CsFe2AuBr8 (C2/m) by r2SCAN+U+rVV10 → effective mass of holes in the b direction 1.5 m0, m_h* along c 11 m0
Ba2TbNbO6 (barium terbium niobium oxide) (I4/m, no. 87) by r2SCAN meta-GGA → O 2p electron count per atom (filled states) 5.1, band center ε_2p − E_VBM of occupied O states -1.56 eV
Cr4GeC2As (P-6m2, no. 187) by r2SCAN meta-GGA → total magnetic moment per atom 0.0 μ_B/atom
MgPoO3 (Pnma, no. 62) by r2SCAN meta-GGA → E(VB) − E(VB−1) 0.00 eV